Simulation summary

[LAK on r2SCAN geometries] amorphous In-Ga-Zn oxide (In:Ga:Zn = 2:1:1), O atom (bonded to 3 In and 1 Ga; 2.69 Å from the defect) at an O vacancy with one H 2.3 Å away (charge -1; as H on metal; the missing O was bonded to 1 In and 2 Ga; the metals nearest to the vacant site are Ga at 1.7 Å, In at 1.7 Å, Ga at 2.2 Å, Zn at 3.2 Å and In at 3.2 Å) (remark: such values missed their lab check; a learned potential made the glass; it may ionize in a larger cell; metals trap two of the electrons, and in HSE06 such forms are almost never as stable as charge +1): C_Q (e²qQ/h) of ¹⁷O = 3.27 MHz
[r2SCAN] amorphous In-Ga-Zn oxide (In:Ga:Zn = 4:2:3), O atom (bonded to 2 In and 2 Zn; 3.92 Å from the defect) at interstitial H (charge -1; as H on metal; nearest metals Zn at 1.6 Å, In at 2.0 Å, Zn at 2.7 Å, Zn at 2.8 Å and Zn at 3.1 Å) (remark: such values missed their lab check; a learned potential made the glass; usually not the lowest form at this charge; includes a lasting rearrangement of the glass): C_Q (e²qQ/h) of ¹⁷O = -2.32 MHz, EFG tensor asymmetry = 0.21
[r2SCAN] amorphous Ga2O3, O atom (bonded to 3 Ga; 3.24 Å from the defect) at an O vacancy holding one H (charge +1; as H on metal; the missing O was bonded to 3 Ga; nearest metals Ga at 1.6 Å, Ga at 2.8 Å, Ga at 3.0 Å, Ga at 3.1 Å and Ga at 3.3 Å) (remark: such values missed their lab check; a learned potential made the glass): C_Q (e²qQ/h) of ¹⁷O = 7.02 MHz, EFG tensor asymmetry = 0.14
[HSE06 on r2SCAN geometries] a-In–Ga–Zn–O with cation ratio In:Ga:Zn = 5:1:6, O atom (neighbours Zn at 1.96 Å (which has 5 O), Zn at 1.98 Å (3 O), Zn at 1.99 Å (5 O), Zn at 2.30 Å (5 O), Zn at 2.44 Å (5 O); 3.79 Å from the defect) at an O vacancy holding one H (charge -1; as H on metal; the missing O was bonded to 2 In and 2 Zn; nearest metals Zn at 2.0 Å, In at 2.0 Å, Zn at 2.2 Å, In at 2.4 Å and Zn at 3.1 Å) (remark: such values missed their lab check; a learned potential made the glass; it may ionize in a larger cell; metals trap two of the electrons, and in HSE06 such forms are almost never as stable as charge +1): C_Q (e²qQ/h) of ¹⁷O = -1.86 MHz, EFG tensor asymmetry = 0.60
[r2SCAN] amorphous ternary oxide containing indium and gallium in a mole ratio of 2 to 1, O atom (bonded to 3 In and 1 Ga; 3.31 Å from the defect) at interstitial H (charge -1; as H on metal; nearest metals Ga at 1.7 Å, In at 1.9 Å, In at 2.9 Å, In at 3.2 Å and Ga at 3.6 Å) (remark: such values missed their lab check; a learned potential made the glass; usually not the lowest form at this charge; the sign means little, as η is near 1): C_Q (e²qQ/h) of ¹⁷O = -1.95 MHz, EFG tensor asymmetry = 0.94
[HSE06 on r2SCAN geometries] amorphous ternary oxide containing indium and zinc in a mole ratio of 2 to 1, O atom (bonded to 3 In and 1 Zn; 3.66 Å from the defect) at interstitial H (charge +1; as a hydroxyl; nearest metals In at 2.6 Å, In at 2.7 Å, In at 2.7 Å, Zn at 2.8 Å and In at 2.9 Å) (remark: such values missed their lab check; a learned potential made the glass; includes a lasting rearrangement of the glass): C_Q (e²qQ/h) of ¹⁷O = 2.37 MHz
[r2SCAN with semicore states] a-In–Ga–Zn–O with cation ratio In:Ga:Zn = 2:3:1, O atom (bonded to 3 In and 1 Ga at 2.07 to 2.13 Å), defect-free, melt-quenched sample 6 (remark: such values missed their lab check; a learned potential made the glass): C_Q (e²qQ/h) of ¹⁷O = -2.37 MHz
[LAK on r2SCAN geometries] a-In–Ga–Zn–O with cation ratio In:Ga:Zn = 2:1:2, O atom (of a hydroxyl; neighbours Zn at 1.92 Å (which has 4 O), In at 2.46 Å (4 O), In at 2.59 Å (6 O); H at 0.992 Å; 0.99 Å from the defect) at interstitial H (charge -1; as a hydroxyl; nearest metals Zn at 2.5 Å, In at 2.8 Å, In at 3.0 Å, In at 3.1 Å and Zn at 3.2 Å) (remark: such values missed their lab check; a learned potential made the glass; metals trap two of the electrons, and in HSE06 such forms are almost never as stable as charge +1): C_Q (e²qQ/h) of ¹⁷O = -4.57 MHz, EFG tensor asymmetry = 0.78
[r2SCAN] amorphous ternary oxide containing gallium and zinc in a mole ratio of 1 to 5, O atom (neighbours Zn at 1.98 Å (which has 4 O), Zn at 1.98 Å (4 O), Zn at 2.00 Å (4 O), Zn at 2.04 Å (4 O); 2.73 Å from the defect) at an O vacancy holding one H (charge +1; as H on metal; the missing O was bonded to 5 Zn; nearest metals Zn at 1.9 Å, Zn at 2.3 Å, Zn at 2.3 Å, Zn at 2.4 Å and Zn at 2.7 Å) (remark: such values missed their lab check; a learned potential made the glass): C_Q (e²qQ/h) of ¹⁷O = -3.08 MHz, EFG tensor asymmetry = 0.54
[LAK on r2SCAN geometries] amorphous ternary oxide containing indium and zinc in a mole ratio of 1 to 1, O atom (bonded to 2 In and 2 Zn at 1.97 to 2.36 Å), defect-free, melt-quenched sample 6 (remark: such values missed their lab check; a learned potential made the glass): C_Q (e²qQ/h) of ¹⁷O = 2.58 MHz
[r2SCAN] amorphous ternary oxide containing gallium and zinc in a mole ratio of 5 to 1, O atom (bonded to 4 Ga; 3.43 Å from the defect) at interstitial H (charge +1; as a hydroxyl; nearest metals Ga at 2.3 Å, Ga at 2.8 Å, Ga at 2.9 Å, Zn at 2.9 Å and Ga at 3.1 Å) (remark: such values missed their lab check; a learned potential made the glass): C_Q (e²qQ/h) of ¹⁷O = 3.74 MHz, EFG tensor asymmetry = 0.74
[LAK on r2SCAN geometries] a-In–Ga–Zn–O with cation ratio In:Ga:Zn = 3:1:1, O atom (bonded to 2 In and 1 Ga; 2.74 Å from the defect) at interstitial H (charge -1; as H on metal; nearest metals In at 1.7 Å, Ga at 2.4 Å, Ga at 2.9 Å, In at 2.9 Å and In at 3.2 Å) (remark: such values missed their lab check; a learned potential made the glass; usually not the lowest form at this charge): C_Q (e²qQ/h) of ¹⁷O = -3.09 MHz
[LAK on r2SCAN geometries] amorphous In-Ga-Zn oxide (In:Ga:Zn = 2:1:3), O atom (bonded to 1 In, 1 Ga and 2 Zn at 1.89 to 2.17 Å), defect-free, quenched sample 6 (remark: such values missed their lab check; a learned potential made the glass): C_Q (e²qQ/h) of ¹⁷O = 1.69 MHz
[r2SCAN] amorphous In-Ga-Zn oxide (In:Ga:Zn = 1:3:6), O atom (bonded to 1 In, 1 Ga and 1 Zn; 2.99 Å from the defect) at an O vacancy holding two H (charge 0; as two H on metals; the missing O was bonded to 1 Ga and 3 Zn; nearest metals Ga at 1.6 Å, Zn at 2.1 Å, Zn at 2.2 Å, Zn at 2.7 Å and Zn at 3.4 Å) (remark: such values missed their lab check; a learned potential made the glass): C_Q (e²qQ/h) of ¹⁷O = 4.83 MHz, EFG tensor asymmetry = 0.16
[r2SCAN] amorphous ternary oxide containing indium and zinc in a mole ratio of 1 to 5, O atom (bonded to 2 In and 2 Zn; 3.12 Å from the defect) at an O vacancy (charge +2; the missing O was bonded to 2 In and 2 Zn; nearest metals In at 2.2 Å, Zn at 2.2 Å, In at 2.4 Å, Zn at 2.5 Å and Zn at 3.2 Å) (remark: such values missed their lab check; a learned potential made the glass; the structure isn't a minimum in HSE06): C_Q (e²qQ/h) of ¹⁷O = 2.26 MHz, EFG tensor asymmetry = 0.51
[LAK on r2SCAN geometries] amorphous ternary oxide containing indium and zinc in a mole ratio of 5 to 1, O atom (bonded to 4 In; 2.52 Å from the defect) at an O vacancy (charge +2; the missing O was bonded to 4 In; nearest metals In at 2.0 Å, In at 2.5 Å, In at 2.9 Å, In at 3.0 Å and Zn at 3.2 Å) (remark: such values missed their lab check; a learned potential made the glass; includes a lasting rearrangement of the glass): C_Q (e²qQ/h) of ¹⁷O = 1.96 MHz
[LAK on r2SCAN geometries] amorphous Ga-Zn oxide (Ga:Zn = 2:1), O atom (bonded to 2 Ga and 2 Zn; 2.38 Å from the defect) at an O vacancy holding two H (charge +2; as one H on metal and a hydroxyl; the missing O was bonded to 2 Ga and 2 Zn; nearest metals Ga at 1.7 Å, Ga at 2.3 Å, Zn at 2.4 Å, Zn at 2.5 Å and Ga at 3.5 Å) (remark: such values missed their lab check; a learned potential made the glass): C_Q (e²qQ/h) of ¹⁷O = -3.53 MHz
[LAK on r2SCAN geometries] amorphous ternary oxide containing indium and gallium in a mole ratio of 1 to 2, O atom (bonded to 1 In and 2 Ga; 2.93 Å from the defect) at an O vacancy (charge +2; the missing O was bonded to 1 In and 2 Ga; nearest metals In at 2.4 Å, Ga at 2.5 Å, Ga at 2.6 Å, Ga at 2.8 Å and Ga at 3.2 Å) (remark: such values missed their lab check; a learned potential made the glass; includes a lasting rearrangement of the glass): C_Q (e²qQ/h) of ¹⁷O = 4.91 MHz
[r2SCAN] amorphous Ga-Zn oxide (Ga:Zn = 1:1), O atom (bonded to 1 Ga and 2 Zn; 3.79 Å from the defect) at interstitial H (charge -1; as a hydroxyl; nearest metals Zn at 2.4 Å, Zn at 2.4 Å, Zn at 2.5 Å, Zn at 2.6 Å and Ga at 2.7 Å) (remark: such values missed their lab check; a learned potential made the glass; metals trap two of the electrons; includes a lasting rearrangement of the glass): C_Q (e²qQ/h) of ¹⁷O = 5.35 MHz, EFG tensor asymmetry = 0.77
[LAK on r2SCAN geometries] amorphous ternary oxide containing indium and zinc in a mole ratio of 1 to 3, O atom (bonded to 2 In and 2 Zn; 3.93 Å from the defect) at an O vacancy holding one H (charge -1; as H on metal; the missing O was bonded to 3 In and 1 Zn; nearest metals In at 1.6 Å, In at 2.0 Å, Zn at 2.3 Å, In at 2.7 Å and In at 3.6 Å) (remark: such values missed their lab check; a learned potential made the glass; it may ionize in a larger cell; metals trap two of the electrons, and in HSE06 such forms are almost never as stable as charge +1): C_Q (e²qQ/h) of ¹⁷O = 2.74 MHz
[HSE06 on r2SCAN geometries] amorphous In-Ga-Zn oxide (In:Ga:Zn = 3:2:1), O atom (bonded to 3 In and 1 Ga; 3.89 Å from the defect) at an O vacancy holding one H (charge -1; as H on metal; the missing O was bonded to 1 In, 1 Ga and 1 Zn; nearest metals In at 1.9 Å, Ga at 2.0 Å, Zn at 2.4 Å, In at 2.5 Å and Ga at 3.0 Å) (remark: such values missed their lab check; a learned potential made the glass; it may ionize in a larger cell; metals trap two of the electrons, and in HSE06 such forms are almost never as stable as charge +1; includes a lasting rearrangement of the glass): C_Q (e²qQ/h) of ¹⁷O = -2.24 MHz
[LAK on r2SCAN geometries] amorphous ternary oxide containing indium and zinc in a mole ratio of 1 to 2, O atom (bonded to 2 In and 2 Zn at 1.99 to 2.14 Å), defect-free, melt-quenched sample 6 (remark: such values missed their lab check; a learned potential made the glass): C_Q (e²qQ/h) of ¹⁷O = -2.37 MHz
[HSE06 on r2SCAN geometries] amorphous ternary oxide containing gallium and zinc in a mole ratio of 1 to 2, O atom (bonded to 1 Ga and 2 Zn; to 1 Ga and 3 Zn without the defect; 3.01 Å from the defect) at an O vacancy (charge +2; the missing O was bonded to 1 Ga and 3 Zn; nearest metals Zn at 2.5 Å, Zn at 2.7 Å, Zn at 2.8 Å, Zn at 2.9 Å and Ga at 3.0 Å) (remark: such values missed their lab check; a learned potential made the glass; includes a lasting rearrangement of the glass): C_Q (e²qQ/h) of ¹⁷O = 4.59 MHz
[LAK on r2SCAN geometries] amorphous In-Ga-Zn oxide (In:Ga:Zn = 1:2:1), O atom (bonded to 3 Ga; 3.17 Å from the defect) at an O vacancy (charge +2; the missing O was bonded to 2 Ga and 1 Zn; nearest metals Zn at 2.1 Å, Ga at 2.3 Å, Ga at 2.9 Å, Ga at 3.0 Å and Zn at 3.7 Å) (remark: such values missed their lab check; a learned potential made the glass): C_Q (e²qQ/h) of ¹⁷O = 3.14 MHz
[LAK on r2SCAN geometries] a-In–Ga–Zn–O with cation ratio In:Ga:Zn = 4:1:1, O atom (bonded to 2 In and 1 Ga; 3.00 Å from the defect) at an O vacancy (charge 0; the missing O was bonded to 3 In and 1 Zn; nearest metals In at 1.9 Å, In at 2.2 Å, Zn at 2.5 Å, In at 2.6 Å and Ga at 3.2 Å) (remark: such values missed their lab check; a learned potential made the glass): C_Q (e²qQ/h) of ¹⁷O = 4.93 MHz
[LAK on r2SCAN geometries] amorphous In-Ga oxide (In:Ga = 1:1), O atom (bonded to 1 In and 2 Ga; 3.68 Å from the defect) at an O vacancy (charge 0; the missing O was bonded to 3 In and 1 Ga; nearest metals Ga at 1.6 Å, In at 2.1 Å, In at 2.3 Å, In at 2.6 Å and In at 3.2 Å) (remark: such values missed their lab check; a learned potential made the glass): C_Q (e²qQ/h) of ¹⁷O = 5.31 MHz
[HSE06 on r2SCAN geometries] amorphous ternary oxide containing indium and gallium in a mole ratio of 1 to 5, O atom (bonded to 1 In and 2 Ga; to 2 In and 2 Ga without the defect; 3.22 Å from the defect) at an O vacancy (charge +2; the missing O was bonded to 3 Ga; nearest metals Ga at 2.1 Å, Ga at 2.5 Å, Ga at 2.8 Å, Ga at 3.1 Å and Ga at 3.2 Å) (remark: such values missed their lab check; a learned potential made the glass): C_Q (e²qQ/h) of ¹⁷O = 4.92 MHz
[HSE06 on r2SCAN geometries] am-In2O3, O atom (bonded to 3 In; 3.54 Å from the defect) at an O vacancy (charge 0; the missing O was bonded to 4 In; nearest metals In at 1.8 Å, In at 1.9 Å, In at 2.2 Å, In at 2.9 Å and In at 3.5 Å) (remark: such values missed their lab check; a learned potential made the glass; it may ionize in a larger cell): C_Q (e²qQ/h) of ¹⁷O = 5.27 MHz
[r2SCAN] amorphous ternary oxide containing indium and gallium in a mole ratio of 3 to 1, O atom (bonded to 3 In; 3.63 Å from the defect) at an O vacancy holding two H (charge +2; as one H on metal and a hydroxyl; the missing O was bonded to 3 In and 1 Ga; nearest metals In at 2.1 Å, Ga at 2.2 Å, In at 2.2 Å, In at 2.5 Å and In at 3.4 Å) (remark: such values missed their lab check; a learned potential made the glass): C_Q (e²qQ/h) of ¹⁷O = 4.49 MHz, EFG tensor asymmetry = 0.50
[HSE06 on r2SCAN geometries] amorphous In-Ga-Zn oxide (In:Ga:Zn = 3:1:2), O atom (bonded to 1 In, 1 Ga and 1 Zn; 3.61 Å from the defect) at an O vacancy (charge 0; the missing O was bonded to 3 In; nearest metals In at 1.9 Å, In at 1.9 Å, In at 2.3 Å, Zn at 3.5 Å and Zn at 3.5 Å) (remark: such values missed their lab check; a learned potential made the glass): C_Q (e²qQ/h) of ¹⁷O = 5.44 MHz